Calculations on a (111) slab of orthorhombic Ti3Nb13 [Amm2] with DFT-r2SCAN yield a surface energy of 2.13 J/m².
Calculations on a (11-24) slab of hexagonal VCrB4 [P6/mmm] with DFT-r2SCAN yield a surface energy of 2.46 J/m².
Calculations on a (311) slab of cubic CaYIr4 [F-43m] with r2SCAN+rVV10 yield a surface energy of 2.25 J/m².
With DFT-r2SCAN, we obtain for the (211) surface of L10 PdZn [P4/mmm] a surface energy of 1.58 J/m².
With DFT-r2SCAN, we obtain for a (10-10) slab of Cr2GaC MAX phase (no spin) a surface energy of 1.86 J/m².
With DFT-r2SCAN, we obtain for a (0001) slab of rhombohedral PdAu6 [R-3m] a surface energy of 1.08 J/m².
Calculations on the (111) surface of YZr2Ga [P4/mmm] with r2SCAN+rVV10 yield a surface energy of 1.56 J/m².
Calculations on a (110) slab of triclinic Ca35PtN12Te18 [P1] with r2SCAN+rVV10 yield a surface energy of 0.72 J/m².
Calculations on the (001) surface of YPdSb [P4/nmm] with DFT-r2SCAN yield a surface energy of 0.68 J/m².
Calculations on a (011) slab of orthorhombic HfAsS [Immm] with r2SCAN+rVV10 yield a surface energy of 0.84 J/m².
Calculations on the (4-3-11) surface of Mn4Co3 [R-3] with DFT-r2SCAN yield a surface energy of 2.57 J/m².
With DFT-r2SCAN, we obtain for a (11-20) slab of rhombohedral PbMgO3 [R3c] a surface energy of 1.31 J/m².